Simulation summary

With hybrid DFT (HSE06), we obtain for the Coᵢ defect in α-Al₂O₃ [R-3c] (charge +2, spin 3/2, about Ci symmetry, nucleus: Al with 6 O at 1.82 to 1.99 Å and 1 Co at 2.25 Å, 2.25 Å from the atom with the most spin, mean of 2 alike) a ²⁷Al nuclear quadrupole coupling constant (NQCC) of -2.22 MHz, a quadrupolar asymmetry parameter η_Q of 0.02, a local spin population from Voronoi analysis of -0.009 electrons, a s-orbital spin population in the atom's PAW sphere of -0.002 electrons, a p-projected spin magnetization within the atom's PAW sphere of -0.003 electrons and a N_d↑ − N_d↓ in the atom's PAW sphere of -0.002 electrons.
Calculations on the Mn_Al defect in 2H-AlN (charge 0, spin 2, about C3v symmetry, nucleus: Al with 4 N at 1.89 to 1.90 Å, 3.06 Å from the atom with the most spin, mean of 3 alike) with hybrid DFT (HSE06) yield a ²⁷Al nuclear quadrupole coupling constant (NQCC) of 1.75 MHz, a quadrupolar asymmetry parameter η_Q of 0.50, a local spin population from Voronoi analysis of 0.003 electrons, a s-orbital spin population in the atom's PAW sphere of 0.001 electrons and a N_d↑ − N_d↓ in the atom's PAW sphere of 0.001 electrons.